Bi3TiO7 (bismuth titanium oxide) (space group No. 20)
functional: r²SCAN
hyperbolic bandwidth: 0.10 eV
C* (CIE L*C*h): 6
lightness in CIE L*a*b* colour space: 50
redness (a*): 1
b* (yellowness/blueness): -6
lowest of the three principal plasma energies: 1.20 eV

CaPtSi (calcium platinum silicide) (space group No. 198)
functional: r²SCAN
hyperbolic bandwidth: 0.00 eV
C* (CIE L*C*h): 4
lightness in CIE L*a*b* colour space: 78
redness (a*): 3
b* (yellowness/blueness): 2
lowest of the three principal plasma energies: 2.86 eV

Sc2InS4 (scandium indium sulfide) (space group No. 227)
functional: r²SCAN
hyperbolic bandwidth: 0.00 eV
C* (CIE L*C*h): 15
lightness in CIE L*a*b* colour space: 45
redness (a*): 1
b* (yellowness/blueness): -15
lowest of the three principal plasma energies: 2.53 eV

NaInBi intermetallic (space group No. 129)
functional: r2SCAN+rVV10
hyperbolic bandwidth: 0.50 eV
C* (CIE L*C*h): 5
lightness in CIE L*a*b* colour space: 73
redness (a*): 4
b* (yellowness/blueness): 2
lowest of the three principal plasma energies: 1.62 eV